When Ca2IrNi3Sb4 (P-4m2) is calculated with DFT (r2SCAN), the reflectance (λ = 450 nm) is 40 %, the reflectance (λ = 550 nm) is 42 %, the reflectance (λ = 633 nm) is 49 % and the reflectance (λ = 650 nm) is 51 %.
We ran DFT (r2SCAN) on Sc5TiRu6 (Cmmm) and found that its reflectance (λ = 450 nm) is 47 %, its reflectance (λ = 550 nm) is 46 %, its reflectance (λ = 633 nm) is 41 % and its reflectance (λ = 650 nm) is 39 %.
We ran DFT (r2SCAN) on Ga3Gd5 (P4/ncc) and found that its reflectance (λ = 450 nm) is 44 %, its reflectance (λ = 550 nm) is 49 %, its reflectance (λ = 633 nm) is 52 % and its reflectance (λ = 650 nm) is 54 %.
We ran r2SCAN+rVV10 on Ba10Bi4O3 (I4/mmm) and found that its reflectance (λ = 450 nm) is 35 %, its reflectance (λ = 550 nm) is 32 %, its reflectance (λ = 633 nm) is 28 % and its reflectance (λ = 650 nm) is 27 %.
We ran DFT (r2SCAN) on HfRh4ScSi2 (Amm2) and found that its reflectance (λ = 450 nm) is 43 %, its reflectance (λ = 550 nm) is 47 %, its reflectance (λ = 633 nm) is 48 % and its reflectance (λ = 650 nm) is 48 %.
We ran DFT (r2SCAN) on Al5La5Sn (P-6m2) and found that its reflectance (λ = 450 nm) is 56 %, its reflectance (λ = 550 nm) is 56 %, its reflectance (λ = 633 nm) is 56 % and its reflectance (λ = 650 nm) is 56 %.
We ran DFT (r2SCAN) on N5Sc8 (R-3m) and found that its reflectance (λ = 450 nm) is 25 %, its reflectance (λ = 550 nm) is 31 %, its reflectance (λ = 633 nm) is 38 % and its reflectance (λ = 650 nm) is 41 %.
We ran DFT (r2SCAN) on Ti4AgC3 (P63/mmc) and found that its reflectance (λ = 450 nm) is 45 %, its reflectance (λ = 550 nm) is 46 %, its reflectance (λ = 633 nm) is 49 % and its reflectance (λ = 650 nm) is 50 %.
When CuIn3Sr4 (Pmm2) is calculated with DFT (r2SCAN), the reflectance (λ = 450 nm) is 45 %, the reflectance (λ = 550 nm) is 44 %, the reflectance (λ = 633 nm) is 52 % and the reflectance (λ = 650 nm) is 54 %.
When HgK6O2 (P-31m) is calculated with r2SCAN+rVV10, the reflectance (λ = 450 nm) is 12 %, the reflectance (λ = 550 nm) is 17 %, the reflectance (λ = 633 nm) is 22 % and the reflectance (λ = 650 nm) is 21 %.
When GeNi5Sn (P4/mmm) is calculated with DFT (r2SCAN), the reflectance (λ = 450 nm) is 48 %, the reflectance (λ = 550 nm) is 59 %, the reflectance (λ = 633 nm) is 63 % and the reflectance (λ = 650 nm) is 63 %.
When CrRhTiZn (F-43m) is calculated with DFT (r2SCAN), the reflectance (λ = 450 nm) is 48 %, the reflectance (λ = 550 nm) is 49 %, the reflectance (λ = 633 nm) is 56 % and the reflectance (λ = 650 nm) is 57 %.
When CuHf3Pd2Zn3 (P-62m) is calculated with DFT (r2SCAN), the reflectance (λ = 450 nm) is 53 %, the reflectance (λ = 550 nm) is 58 %, the reflectance (λ = 633 nm) is 57 % and the reflectance (λ = 650 nm) is 58 %.
We ran DFT (r2SCAN) on Hf5MgN6 (C2/m) and found that its reflectance (λ = 450 nm) is 54 %, its reflectance (λ = 550 nm) is 79 %, its reflectance (λ = 633 nm) is 84 % and its reflectance (λ = 650 nm) is 84 %.
We ran DFT (r2SCAN) on Sc9Ni5Ge8 (Immm) and found that its reflectance (λ = 450 nm) is 39 %, its reflectance (λ = 550 nm) is 46 %, its reflectance (λ = 633 nm) is 50 % and its reflectance (λ = 650 nm) is 50 %.
We ran DFT (r2SCAN) on CrB-type NiPr and found that its reflectance (λ = 450 nm) is 59 %, its reflectance (λ = 550 nm) is 60 %, its reflectance (λ = 633 nm) is 58 % and its reflectance (λ = 650 nm) is 59 %.
When IrNTi2 (R-3m) is calculated with DFT (r2SCAN), the reflectance (λ = 450 nm) is 56 %, the reflectance (λ = 550 nm) is 57 %, the reflectance (λ = 633 nm) is 61 % and the reflectance (λ = 650 nm) is 62 %.
We ran DFT (r2SCAN) on AlGa4In (C2/m) and found that its reflectance (λ = 450 nm) is 87 %, its reflectance (λ = 550 nm) is 86 %, its reflectance (λ = 633 nm) is 84 % and its reflectance (λ = 650 nm) is 84 %.
We ran DFT (r2SCAN) on Al3Si (Pm-3m) and found that its reflectance (λ = 450 nm) is 90 %, its reflectance (λ = 550 nm) is 90 %, its reflectance (λ = 633 nm) is 86 % and its reflectance (λ = 650 nm) is 86 %.
We ran DFT (r2SCAN) on Mg3Pt2 (C2/m) and found that its reflectance (λ = 450 nm) is 63 %, its reflectance (λ = 550 nm) is 67 %, its reflectance (λ = 633 nm) is 72 % and its reflectance (λ = 650 nm) is 73 %.
When AuMgZn2 (Cmcm) is calculated with DFT (r2SCAN), the reflectance (λ = 450 nm) is 77 %, the reflectance (λ = 550 nm) is 79 %, the reflectance (λ = 633 nm) is 77 % and the reflectance (λ = 650 nm) is 78 %.
When Ba2Ge3Mg4Sn (P-4m2) is calculated with DFT (r2SCAN), the reflectance (λ = 450 nm) is 51 %, the reflectance (λ = 550 nm) is 43 %, the reflectance (λ = 633 nm) is 38 % and the reflectance (λ = 650 nm) is 38 %.
When AuPtZn6 (C2/m) is calculated with DFT (r2SCAN), the reflectance (λ = 450 nm) is 61 %, the reflectance (λ = 550 nm) is 72 %, the reflectance (λ = 633 nm) is 76 % and the reflectance (λ = 650 nm) is 76 %.
We ran DFT (r2SCAN) on Al2AuFe (P4/mmm) and found that its reflectance (λ = 450 nm) is 51 %, its reflectance (λ = 550 nm) is 53 %, its reflectance (λ = 633 nm) is 58 % and its reflectance (λ = 650 nm) is 60 %.